Computed values

Formula & Space group & Case & Method & Remark & Result & measured \\
\hline
tetragonal Ag$_{2}$Lu & I4/mmm, tetragonal & - & DFT-r2SCAN & - & a-axis lattice constant 3.634 Å; cell parameter along the c axis 9.112 Å & a = 3.628, c = 9.113 Å (MoSi2 type) \\
B2 AlOs & - & - & RPBE & - & a-axis lattice constant 3.0334 Å & a = 3 Å (CsCl type, 298 K) \\
perovskite SrTiO3 with 1 Ba for Sr in 4 formula units & - & (001) film at 0% biaxial strain, space group Pm, pseudocubic axes a ≤ b & r2SCAN+rVV10 & not checked against measurements; for one orientation of the dopants & cell parameter a 3.924 Å; lattice constant b 3.924 Å; unit-cell edge length c 3.922 Å; V/Z 60.40 Å3; average bond angle at anions shared by neighboring octahedra 175.4 °; maximum lattice angle deviation from 90° 0.1 ° & - \\
layered hexagonal phase of AlN with a gadolinium cation fraction of 33.3%, constrained to stay flat & - & ε$_{xx}$ = ε$_{yy}$ = +2% referred to the wurtzite phase's (0001) plane, one SQS realization, Al$_{32}$Gd$_{16}$N$_{48}$ & r2SCAN+rVV10 & not checked against measurements & unit-cell parameter a 3.417 Å; cell parameter c 4.893 Å & - \\
La-substituted Al$_{0.75}$Sc$_{0.25}$N in the rocksalt structure (La cation-site fraction 2.08%) & - & fully relaxed, single Al$_{35}$Sc$_{12}$LaN$_{48}$ SQS & r2SCAN+rVV10 & not checked against measurements & unit-cell parameter a 4.209 Å & - \\
layered hexagonal (held flat) AlN with Sc on 33.3% of the cation sites & - & clamped to the wurtzite phase's (0001) plane at +1% biaxial strain, one quasi-random Al32Sc16N48 cell & DFT-r2SCAN & not checked against measurements & unit-cell parameter a 3.296 Å; cell parameter c 4.453 Å & - \\
rhombohedral InAgSe$_{2}$ & R$\bar{3}$m, rhombohedral & - & DFT-r2SCAN & the lattice has imaginary phonons at 295 K in one or more functionals & hexagonal lattice constant a 3.964 Å; lattice parameter c (hexagonal setting) 19.894 Å & - \\
rock salt ZnO with Ca on 8.33% of the cation sites & - & stress-free, one quasi-random Zn44Ca4O48 cell & DFT-PBEsol & not checked against measurements & unit-cell parameter a 4.307 Å & - \\
wurtzite AlN with Mg on 25% of the cation sites and Ta on 12.5% of the cation sites & - & (0001) film at +2% biaxial strain, one quasi-random Al30Mg12Ta6N48 cell & DFT-r2SCAN & not checked against measurements & unit-cell parameter a 3.286 Å; cell parameter c 4.958 Å & - \\
Al–Ge co-doped polar o-phase HfO$_{2}$ (Pca2_1) with Al on 12.5% and Ge on 6.25% of cation sites, compensated by vacancies on 3.12% of O sites & - & fully relaxed, single Hf$_{26}$Al$_{4}$Ge$_{2}$O$_{62}$ SQS & DFT-r2SCAN & not checked against measurements; the polar phase is strongly distorted & unit-cell parameter a 5.237 Å; b 4.991 Å; cell parameter c 5.005 Å & - \\
ZrO$_{2}$ (polar orthorhombic Pca2₁) doped with Co on 3.12% of the cation sublattice and charge-balanced by vacancies on 1.56% of O sites & - & fully relaxed, single Zr$_{31}$CoO$_{63}$ SQS & DFT-HSE06 & not checked against measurements & unit-cell parameter a 5.261 Å; b 5.056 Å; cell parameter c 5.093 Å & - \\
sphalerite-type AlN with Cr occupying 25% of the cation sublattice & - & fully relaxed, single Al$_{36}$Cr$_{12}$N$_{48}$ SQS & DFT-PBEsol & not checked against measurements; an electronic state is unsure & unit-cell parameter a 4.387 Å & - \\